First-principles data

zinc-blende GaAs (F-43m), Ag on Ga's site, charge -2, no free-carrier scattering, 1e20 defects/cm³ by HSE06 (partly with r²SCAN force constants) + T-matrix and Boltzmann transport (remark: the same calculation in r2SCAN missed its lab check on dopants that give free carriers; the defect's scattering is probably a little low) -> avg. phonon-defect scattering rate (ΔIFC only, f = 0.5 THz) 0.028 ns⁻¹, avg. phonon-defect scattering rate (ΔIFC only, f = 1 THz) 0.62 ns⁻¹, avg. phonon-defect scattering rate (ΔIFC only, f = 1.5 THz) 13 ns⁻¹, avg. phonon-defect scattering rate (ΔIFC only, f = 2 THz) 86 ns⁻¹, avg. phonon-defect scattering rate (ΔIFC only, f = 3 THz) 55 ns⁻¹, avg. phonon-defect scattering rate (ΔIFC only, f = 4 THz) 2.1 ns⁻¹
Si(100)-(2×1):Cl with one Cl per dimer atom, reaction MoO2Cl2 → MoOCl* + O* + Cl* (in which further bonds part too, opening one of the surface's Si-Si bonds, with one of its O inserted into a bond of the surface), lateral cell area 1.18 nm², under 10 Pa of gas by transition-state theory on optB88-vdW//r²SCAN+rVV10 (remark: r2SCAN+rVV10 missed its lab check on sticking probabilities; a lower path may exist; a structure isn't fully relaxed; its electronic state is in doubt; other bonds change too; the product can fall back, so it assumes a further step that takes 1 s; the saddle may be that of another motion; with estimated vibrations) -> log10 of the net rate per site in s⁻¹ at 150 °C, ignoring competing reactions -27.5, log10 of the net rate per site in s⁻¹ at 250 °C, ignoring competing reactions -24.9, log10 of the net rate per site in s⁻¹ at 350 °C, ignoring competing reactions -23.1, log10 of the net rate per site in s⁻¹ at 450 °C, ignoring competing reactions -21.8
InGaZnO4 (P2/m, monoclinic), V_Zn, Ga and Zn ordered in rows, charge -1, spin 1/2, about Cs symmetry, nucleus: In with 6 O at 2.13 to 2.21 Å, 2.2 Å from the atom with the most spin by HSE06 (remark: this charge is never the stable one; the isotropic part lacks core polarization) -> isotropic hyperfine coupling constant a_iso for ¹¹⁵In -138 MHz, anisotropic ¹¹⁵In hyperfine interaction constant b (A∥ = a + 2b) -0.76 MHz
dissociative ionization of gaseous CuF by electron impact to give Cu + F⁺ + 2 e⁻ by B2GP-PLYP-D3(BJ)//ωB97X-D3(BJ) (remark: not checked against measurements) -> thermodynamic energy threshold E_thr at 0 K 21.49 eV
amorphous WO3 with 4.1 OH per nm² (a model of tungsten's native oxide), reaction [C4H9O3P]H* + Ru(EtCp)2 → [C4H9O3P]Ru(EtCp)* + EtCpH (Ru(EtCp)2 = bis(ethylcyclopentadienyl)ruthenium) at a full inhibitor layer of butylphosphonic acid (bound by BuPO3H2 + OH* → PC4H10O3* + H2O; 1.4 per nm²), less one molecule per cell,, 1.46 nm² cell by r²SCAN+rVV10 (remark: one patch of a glass that a learned potential made) -> Bader charge of the reacting O atom at the transition state -1.44 e, Bader charge of the reacting H atom at the transition state 0.51 e, Bader charge of the reacting Ru atom at the transition state 0.73 e, Bader charge of the reacting C atom at the transition state -0.20 e
tetragonal (P42/nmc) Hf0.5Zr0.5O2 with Y on 6.25% of the cation sites and compensating vacancies on 1.56% of the O sites, clamped to the polar phase's (111) plane at +1% biaxial strain, in its own lowest orientation, one quasi-random Hf15Zr15Y2O63 cell by r²SCAN+rVV10 (remark: the tetragonal cell is distorted, and is tetragonal only on average) -> calculated density 8.032 g/cm^3, ω_eff of the polar phonons 228 1/cm
β-Si3N4(0001) with 6.0 NH2/nm² and 6.0 NH/nm², band of the symmetric N-H stretch of weakly hydrogen-bonded NH2 bonded to Hf and Si (one mode per cell) at the reacting site before the step N-HfCl3* + NH3 → N-HfCl2(NH2)* + HCl (earlier: HfCl4 binds at N-H and loses Cl as HCl), 1.5 nm² surface cell by PBEsol (remark: not checked against measurements; rough, from few k-points) -> in-plane infrared intensity Ix + Iy per cell 200 km/mol
interstitial O near the Si(001)/Si4O5N2 interface, 0.5 Å into the Si from interface 2, bonded to 2 Si at charge 0 by r²SCAN (remark: one site in one model; shallow levels aren't counted) -> most stable charge state over the full Si bandgap 0.00 e
bixbyite In2O3, C_i by DD-RSH-CAM (remark: this charge state isn't settled) -> r_min(C–O), charge state q = +4 1.26 Å, r_min(C–O), charge state q = +2 1.27 Å
hydroxylated (101) face of α-cristobalite SiO2 with 4.9 OH nm⁻² present as single silanols, band of the Hf-O stretch of O bonded to Hf and Si (mixed with the O-Si stretch of SiH3 bonded to O; one mode per cell) at the reacting site after the step Hf-O-H* + SiH3(NiPr2) → Hf-O-SiH3* + HNiPr2 (earlier: HfCl4 binds at O-H and loses Cl as HCl, then H2O replaces the grafted group's Cl with OH, releasing HCl (three times)), 1.6 nm² surface cell by rev-vdW-DF2 (remark: not checked against measurements; the product may have lower forms; less sure, as it couples to atoms that were held) -> IR intensity per cell with the field normal to the surface 44 km/mol
adsorbate-free Ru(0001), reaction Pt(MeCp)Me3 → Pt(MeCp)Me2* + Me* (dissociative adsorption), 1.01 nm² supercell by r²SCAN+rVV10 (remark: not checked against measurements) -> E_ads before reaction (negative = bound) -1.23 eV, E_rxn at the most stable site found (product vs. separated reactants) -3.64 eV
monoclinic HfO2, V_O–Al_Hf center, charge 0, spin 1/2, on the O site with 3 Hf at a mean 2.08 Å, about C1 symmetry, nucleus: O with 3 Hf at 2.06 to 2.10 Å, 2.1 Å from the atom with the most spin by HSE06 -> ¹⁷O principal hyperfine coupling constant (smallest in magnitude) -3.54 MHz, ¹⁷O principal hyperfine coupling constant (middle by magnitude) -4.10 MHz, ¹⁷O A-tensor eigenvalue of largest magnitude -13.8 MHz, core-polarization contribution to the ¹⁷O isotropic hyperfine coupling constant 1.33 MHz
γ2′-AuCd, r2SCAN-relaxed structure, b < a < c by LAK -> G/A (ballistic) across (001) 0.780 ×10¹⁵ S/m², G/A (ballistic) across (100) 0.817 ×10¹⁵ S/m², G/A (ballistic) across (010) 0.807 ×10¹⁵ S/m², G/A (ballistic) across (110) 0.810 ×10¹⁵ S/m², G/A (ballistic) across (101) 0.813 ×10¹⁵ S/m², G/A (ballistic) across (011) 0.792 ×10¹⁵ S/m²
hydroxylated α-Al2O3(0001) surface with 15.3 bridging OH groups per nm², band of the O-H stretch of hydrogen-bonded OH bonded to two Al (one mode per cell) at the reacting site before the step O-H* + Hf(OMe)4 → O-Hf(OMe)3* + MeOH, 1.4 nm² surface cell by r²SCAN+rVV10 -> average length of the bonds undergoing the stretching vibration 0.973 Å, Cartesian IFC between the bonded atoms in the bond direction 43.7 eV/Å², hydrogen-bonded H···O separation 2.08 Å
amorphous In-Ga-Zn-O (In:Ga:Zn = 3:1:2), In atom (bonded to 6 O; 3.69 Å from the defect) at interstitial H (charge -1; as H on metal; nearest metals Zn at 1.8 Å, In at 1.9 Å, In at 2.8 Å, Zn at 3.1 Å and Ga at 3.3 Å) by LAK on r²SCAN geometries (remark: such values missed their lab check, which had only other elements; a learned potential made the glass; usually not the lowest form at this charge) -> C_Q(¹¹⁵In) 93 MHz
COOH on Mo(110) with 2.7 preadsorbed CH2CHCH2 per nm², supercell area of 1.12 nm² by rev-vdW-DF2 -> total net Bader charge summed over the adsorbate atoms -1.10 e, adsorbate-induced work function change -0.10 eV, top harmonic vibrational frequency of the adsorbed species 3518 1/cm
Cl substituting for Ru at the metastable form of the coincidence interface of RuAl(110) with O-terminated α-quartz SiO2(0001), substituting for Ru 0.3 Å from the interface plane, towards the SiO2, one solute atom per 1.26 nm², matched at 10:6 surface cells, rotated by 0°, SiO2 strained by 1.1% and -1% by r²SCAN (remark: not checked against measurements; an idealized interface, with no sites tried inside the SiO2; the partner has distorted; the clean interface may be only metastable; a lower, rearranged form isn't counted; the host has moments that may be an artifact; the interface was relaxed in a higher electronic state; the solute relaxes over 1 Å off that site) -> solute segregation energy, referenced to a substitutional site in bulk RuAl (negative values favour segregation) -3.89 eV
isolated slab with 6 metal-atom layers built from bulk P21/c ZrO2 in the (010) orientation, 2 HF adsorbed on each surface per 27 Å² cell by r²SCAN+rVV10 (remark: not checked against measurements; sensitive to the arrangement of H; the k-mesh can miss a band edge) -> mean IE of the two faces 7.69 eV, E_vac − E_CBM averaged over both faces 3.38 eV, calculated band gap Eg (counting any surface states) 4.3 eV
gas-phase dissociation SeHPh⁺ → SePh⁺ + H by ωB97M-V//ωB97X-D3(BJ) (remark: not checked against measurements) -> dissociation energy (T = 0 K) 3.15 eV
polar orthorhombic (Pca21) ZrO2 with Ge on 6.25% of the cation sites, (111) film at +2% biaxial strain, one quasi-random Zr30Ge2O64 cell, uniform polarization reversal through the tetragonal structure by LDA (remark: the same calculation in r2SCAN+rVV10 missed its lab check; the polar phase is strongly distorted; the tetragonal structure is distorted; real films switch at far lower fields) -> intrinsic switching field from the maximum slope of the energy path, forward 10.1 MV/cm, backward intrinsic coercive field (maximum-slope estimate from the switching path) 7.4 MV/cm
AlF2I* dissociation to AlFI* + F* on the NiAl(110) surface exposing both Al and Ni by RPBE//rev-vdW-DF2 (remark: a bond is so stretched that an adsorbate may be little more than its pieces) -> Ea from the adsorbed reactant 0.57 eV
initial intermediate in the scission of the Si-N bond of Si(NH2)F2-NHSiH3, a molecular model of silicon nitride, by H3PO4(aq), 3 further explicit waters, etchant at 1 mol/L, associative path; at this point: adduct by ωB97M-V/SMD//B3LYP-D4 -> Wiberg bond index of the Si–N bond to the leaving group 0.81, IAO net charge q(Si) of the central atom 1.91 e, IAO-derived partial atomic charge on the N being displaced -1.19 e, Wiberg index of the Si–O bond just formed 0.61
aqueous cleavage of the B-O bond of B(OH)2-OSi(OH)3 (a cluster model of borosilicate glass) by water (helped by NH4⁺), 3 additional explicit water molecules, 1 M etchant, associative mechanism by ωB97M-V/SMD//B3LYP-D4 (remark: this method missed its lab check) -> ΔG(separated reactants → reactant complex) at 25 °C 19.9 kJ/mol, ΔG_TS1 relative to the sum of the isolated reactants (B–O bond making, T = 25 °C) 45.8 kJ/mol, Gibbs free energy at 25 °C of adduct intermediate Int1 referenced to the infinitely separated reactants 41.4 kJ/mol, ΔG(separated reactants → adduct Int2) at 25 °C 55.4 kJ/mol, TS3 free energy vs. free reactants (H transfer with B-O bond rupture, 25 °C) 65.8 kJ/mol, product-complex free energy at 25 °C, referenced to the free reactants 20.4 kJ/mol
the gas-phase ligand exchange SiHCl3 + BH3 → SiH2Cl2 + BH2Cl by ωB97M-V//ωB97X-D3(BJ) (remark: not checked against measurements) -> ΔH of reaction at 298 K -4.0 kJ/mol, Gibbs free energy of reaction at 100 °C and 1 bar -11.1 kJ/mol, Gibbs free energy of reaction at 200 °C and 1 bar -12.8 kJ/mol, Gibbs free energy of reaction at 300 °C and 1 bar -14.4 kJ/mol, Gibbs free energy of reaction at 400 °C and 1 bar -16.0 kJ/mol